First-principles data

## beta-Ge$_3$N$_4$ (P6$_3$/m, #176)
DFT (LDA) results
energy relative to the I-43d structure: -39.79 meV/atom

## beta-Si$_3$N$_4$, P63 starting geometry
PBE+D3(BJ) results
remark: doubtful: it includes the strain energy of another functional's geometry
energy relative to the I-43d structure: -74.29 meV/atom